| formula | symmetry | case | theory | result |
|---|---|---|---|---|
| tetragonal Hf2Au | I4/mmm, tetragonal | (001) surface plane, 17.6 Å thin film | PBE | mean distance to the nearest neighbour 2.963 Å; distance between the film's outermost nuclei 15.35 Å; shortest distance between two atoms 2.949 Å |
| ordered Cd0.5Mg0.25Zn0.25Cl2 | - | 2D sheet | PBE | mean distance to the nearest neighbour 2.548 Å; height between the outermost atoms 2.980 Å; lattice constant a 3.760 Å; lattice constant b 13.07 Å; mean distance from Zn to its 6 nearest neighbours 2.513 Å; mean distance from Mg to its 6 nearest neighbours 2.536 Å |